Crystal  System  Functional  Remark  Result
Si(100)-(2×1):H with one H per dimer atom  etch step F2(g) → F (on a further Si) + F (on the site's neighbour Si), with none of the surface's bonds parted (the first reaction of F2 near the Si-Si back bond of (*Si)2(*SiH)SiH; doped with P; P in place of a subsurface Si, two bonds from the site), 1.18 nm² cell  HSE06-D3(BJ)//r2SCAN+rVV10  a state is metallic, and so sensitive to the k-mesh; its electronic state is in doubt; its k-points omit Γ, so the gap may be too wide  calculated band gap of the thin slab before the reaction step, including surface states 0.00 eV
α-cristobalite SiO₂(101) surface with a coverage of 4.9 Cl/nm²  etch step (*O)2SiCl2 + HCl(g) + H2O(g) → (*O)SiCl3 + *OH + H2O(g) (HCl breaking the Si-O back bond, with H2O as the proton's relay; once the site has reacted with 1 HCl), 1.63 nm² cell  HSE06-D3(BJ)//r2SCAN+rVV10  -  calculated band gap of the thin slab before the reaction step, including surface states 7.38 eV; highest occupied orbital energy of the initial slab on the absolute vacuum scale -8.96 eV; E_LUMO − E_vac of the slab before reaction -1.57 eV; calculated transition-state bandgap of the thin slab with surface states 6.32 eV; calculated post-step slab gap (thin slab, incl. surface states, free of gaseous products) 7.12 eV; highest occupied energy level of the slab relative to vacuum after the reaction step and removal of any gaseous product -8.64 eV
otherwise saturated H/Si(001)-(2×1) surface  reaction I* + H* → HI(g) (recombinative desorption) at neighbouring atoms of two dimers in one row (Si-I and Ge-H), 2.36 nm² cell  HSE06-D3(BJ)//r2SCAN+rVV10  its k-points omit Γ, so the gap may be too wide  calculated thin-slab band gap including surface states before the reaction 2.40 eV; top of the slab's occupied states referenced to vacuum before the step -5.72 eV; vacuum-referenced LUMO level of the slab prior to the reaction -3.31 eV; calculated E_LUMO − E_HOMO of the thin slab after the step (surface states counted, any volatile product removed) 1.42 eV; highest occupied level of the slab relative to the vacuum level after the reaction and removal of any gaseous product -5.29 eV; lowest unoccupied energy level of the product slab with respect to vacuum, without any gaseous by-product -3.88 eV
β-Si₃N₄(0001) with 6.0 × 10¹⁴ F/cm² and 6.0 × 10¹⁴ NH/cm²  etch step (*N)2(*NH)SiF + HF(g) + HF(g) → (*N)(*NH)SiF2 + *NH + HF(g) (HF breaking the Si-N back bond (to *N), with a second HF as the proton's relay), 1.50 nm² cell  HSE06-D3(BJ)//r2SCAN+rVV10  one edge is a state of the slab's back; the product has a lower form  calculated post-step slab gap (thin slab, incl. surface states, free of gaseous products) 5.01 eV; highest occupied energy level of the slab relative to vacuum after the reaction step and removal of any gaseous product -6.92 eV; vacuum-aligned lowest unoccupied level of the product slab, free of gaseous products -1.91 eV
Ge(100)-(2×1):H with one H per dimer atom  etch step (*Ge)2(*GeH)GeI + HI(g) → (*Ge)2GeI2 + *GeH2 (HI breaking the Ge-Ge dimer bond), 1.28 nm² cell  HSE06-D3(BJ)//r2SCAN+rVV10  its k-points omit Γ, so the gap may be too wide  calculated band gap of the thin slab before the reaction step, including surface states 1.75 eV; highest occupied orbital energy of the initial slab on the absolute vacuum scale -5.39 eV; E_LUMO − E_vac of the slab before reaction -3.64 eV; calculated post-step slab gap (thin slab, incl. surface states, free of gaseous products) 1.85 eV; highest occupied energy level of the slab relative to vacuum after the reaction step and removal of any gaseous product -5.37 eV; vacuum-aligned lowest unoccupied level of the product slab, free of gaseous products -3.52 eV
wurtzite-structure ZnO(0001) fluorinated with 5.6 bridging F/nm²  etch step *ZnF + *O + HF(g) + HF(g) → *ZnF-F + *O-H + HF(g), where F is shared with Zn and Zn (HF splitting its H-F bond over ZnF and O, with a second HF as the proton's relay), at a site with one O that starts bonded to Zn at 1.95, Zn at 2.01, Zn at 2.04 and Zn at 2.05 Å, 1.08 nm² cell  HSE06-D3(BJ)//r2SCAN+rVV10  the polar slab has an unscreened field  calculated band gap of the thin slab before the reaction step, including surface states 2.91 eV; highest occupied orbital energy of the initial slab on the absolute vacuum scale -7.64 eV; E_LUMO − E_vac of the slab before reaction -4.73 eV; calculated post-step slab gap (thin slab, incl. surface states, free of gaseous products) 2.95 eV; highest occupied energy level of the slab relative to vacuum after the reaction step and removal of any gaseous product -7.80 eV; vacuum-aligned lowest unoccupied level of the product slab, free of gaseous products -4.85 eV